Computed values

An ordered alloy with Bi on 1 of 16 Ge sites in Ge in Fd-3m (neutral Ge15Bi cell of symmetry F-43m) was studied in r2SCAN (remark: good to about 1 Å³), where its solute-induced change in volume ΔV per atom of bismuth, referenced to the pure matrix equals 22.5 Å3.
interstitial H in amorphous In2O3 (in cells of 150 atoms) (mean over samples) was studied in DD-PBE0 + transition-state theory with r2SCAN prefactors (remark: a learned potential made the glass; the activation energy is too high, to judge by measurements on In-Ga-Zn oxides), where its activation energy of diffusion for the defect in the +1 charge state, 100–400 °C equals 1.27 eV.
Within r2SCAN on HSE06 geometries, Li_Ga–Fe_Ga in Ga1 N1 (charge 0, spin 5/2, about C1 symmetry, nucleus: Fe with 4 N at 1.85 to 1.95 Å, part of the defect and with the most spin) (remark: the ground state is unsure; may be spin-contaminated) is found to have a Voronoi spin population of the atom of 3.531 electrons.
Within a mean-field microkinetic model on optB88-vdW//rev-vdW-DF2 (worse than guessing on published processes), thermal ALD of MoSi2 on Mo/Si-terminated tetragonal MoSi2(110) from Mo((CH3)3CN)2(N(CH3)2)2, then SiH4, then H2 (doses: 10 Pa for 2 s then 100 Pa for 10 s then 100 Pa for 10 s, with 5 s purges) (remark: this model missed its lab check; growth from the precursor alone may be false; the model has no sink for the precursor's carbon, so any that stays limits growth; saturation is unsure, as dense layers rebuild the surface; no growth of MoSi2, with solid Si3N4 favoured; that may be false, as this functional puts deposition too far uphill; not yet steady) is found to have a net Mo gain per ALD cycle at a substrate temperature of 300 °C of 0.018 atoms/nm² and a net Si gain per ALD cycle at a substrate temperature of 300 °C of 0.035 atoms/nm².
Within r2SCAN+rVV10, the reaction P-O + CH3OH → P-OCH3 + H-O of one molecule with one P-O bond in borophosphosilicate glass with three B and two P to 14 Si (modelled as Si28B6P4O75) (at one 1.59 Å bond picked as typical, with the attacked P bonded to 4 O, and the leaving O to 1 P and 1 Si at an angle of 129° to the bond) (remark: the glass is a bond-switching model) is found to have a zero-point energy correction to the pre-reaction complex energy (relative to the free gas and the empty glass) of 0.10 eV and a zero-point vibrational energy correction to the reaction energy (isolated molecule and bare glass as reactants) of 0.08 eV.
Within HSE06-D3(BJ)//r2SCAN+rVV10, the reaction Sc(Me2amd)2* + F* → Sc vacancy + ScF(Me2amd)2(g) (Me2amd = N,N'-dimethylacetamidinate) at a top Sc atom (originally bonded to 6 F) on hexacoordinate site on the (100) face of ScF3 (1.62 nm² cell) (remark: not checked against measurements; a state may be metastable; includes a rearrangement of the surface; the vacancy's form may be peculiar to r2SCAN+rVV10) is found to have an energy required for desorption of the etch product of 4.65 eV.
Within DD-r2SCAN + one-dimensional multiphonon theory with HSE06 coupling, the point defect N_O in ordered Hf0.5Zr0.5O2 in Pc (on the O site with 2 Hf + 1 Zr neighbours at a mean 2.11 Å, net spin 1 μB at charge +2 and 0 μB at charge +1, in a metastable form at charge +2) (remark: the host also self-traps holes; other routes probably dominate; such values missed their lab check badly, and real capture can be far faster) is found to have a direct multiphonon-emission cross section for valence-band hole capture at 300 K, q = +1 of 3.1e-19 cm².
The 13 O atoms (those within 4 Å of the defect) at interstitial H (charge -1; as H on metal; nearest metals Ga at 1.5 Å, Ga at 3.3 Å, Zn at 3.3 Å, Ga at 3.3 Å and Ga at 3.4 Å) in amorphous Ga-Zn-O with Ga:Zn = 2:1 was studied in r2SCAN (remark: not checked against measurements; a learned potential made the glass; usually not the lowest form at this charge; includes a lasting rearrangement of the glass; without the cell's charged background, about 0.2 eV higher per unit of positive charge), where its mean initial-state chemical shift in O 1s binding energy with respect to the same sites in the defect-free host equals 0.04 eV.